Simulation summary

At the Meep, on PBEsol level, C1 Cr2 Pr1 Si2 (P4/mmm, No. 123) (gap: HSE06, wavelength: 365, period: 100, width: 30, height: 150) shows a wire-grid polarization extinction ratio (PER) at 365 nm of 31.6 dB and a transmittance of the wire-grid polarizer at 365 nm of 65 %.

According to Meep, on PBEsol, TiWRe2 (R-3m) (gap: HSE06, wavelength: 365, period: 100, width: 30, height: 150) has a wire-grid polarization extinction ratio (PER) at 365 nm of 46.5 dB and a transmittance of the wire-grid polarizer at 365 nm of 60 %.

According to Meep, on r2SCAN+rVV10, Ag2 Ir6 Rh4 Sb8 Se9 Te7 (P3, No. 143) (gap: HSE06, wavelength: 365, period: 100, width: 30, height: 150) has a wire-grid polarization extinction ratio (PER) at 365 nm of 42.7 dB and a transmittance of the wire-grid polarizer at 365 nm of 62 %.

According to Meep, on r2SCAN+rVV10 with the gap of HSE06, Rh1 Se1 Si1 (P2_1/c, No. 14) has a wire-grid polarization extinction ratio (PER) at 365 nm of 41.2 dB and a transmittance of the wire-grid polarizer at 365 nm of 58 %.

At the Meep, on r2SCAN level, C1 Pr1 Si2 Ta2 (P4/mmm, No. 123) shows a wire-grid polarization extinction ratio (PER) at 365 nm of 34.4 dB and a transmittance of the wire-grid polarizer at 365 nm of 64 %.

According to Meep, on r2SCAN, Sr8Au3Si12 (Cmm2) has a wire-grid polarization extinction ratio (PER) at 365 nm of 30.3 dB and a transmittance of the wire-grid polarizer at 365 nm of 65 %.